| compound | case | theory | remark | mean energy of the lowest majority-spin W d level in the conduction band (above the valence band edge) [eV] | bottom of the lowest majority-spin W d level in the conduction band (above the valence band edge) [eV] | top of the lowest majority-spin W d level in the conduction band (above the valence band edge) [eV] | occupation of the lowest conduction-band W d level in the majority spin channel [%] | share on W of the lowest majority-spin W d level in the conduction band [%] |
|---|---|---|---|---|---|---|---|---|
| tungsten-doped SnO2 (space group P42/mnm) with 6.25% of the tin substituted (1.7×10²¹ dopant atoms/cm³) | periodic array of neutral dopants, at the undoped r2SCAN lattice, no spin-orbit coupling | r²SCAN | not checked against measurements; dopant states pin the Fermi level, so the carrier count is an estimate | 3.04 | 2.96 | 3.14 | 49 | 65 |
| W-doped InGaZnO4 (R3m, 25% of Ga sites substituted, 3.1×10²¹ cm⁻³) | crystal with Ga and Zn in separate layers, periodic array of neutral dopants, at the undoped r2SCAN lattice, site symmetry m, no spin-orbit coupling | TASK on r2SCAN geometries | not checked against measurements; another form is close in energy, and other methods may prefer it; dopant states pin the Fermi level, so the carrier count is an estimate | 2.59 | 2.14 | 2.71 | 100 | 69 |